Simulation summary

[PBE] Ta2MoCo (Fm-3m), (110) surface, 4.5 Å film: workfunction = 4.36 eV
[PW91] LaFeSi, (100) film, about 8 Å thick (on the ordered crystal's own axes), with Ce for the outermost La: workfunction = 3.51 eV
[PBE] NiCuAl (P3m1), (112̄0) slab, 4.0 Å thick film: workfunction = 4.07 eV
[optB88-vdW] ScNbS4 (P2/m), sheet, 2 layers: workfunction = 6.21 eV
[PBE] Al3Ag (Pm-3m), (111) surface, 11.6 Å film: workfunction = 3.99 eV
[WC] ScAuGe (P6₃mc), (112̄0) slab, 4.4 Å thick film: workfunction = 4.22 eV
[PBE+D3(BJ)] orthorhombic tantalum nickel selenide, two-dimensional crystal, 2-layer slab: workfunction = 4.93 eV
[revPBE] C49 titanium disilicide, (001) slab, 7.1 Å thick film: workfunction = 4.17 eV; vs experimental value: TiSi2 (Fddd): work function 4 eV (approximate mid-value of reported values)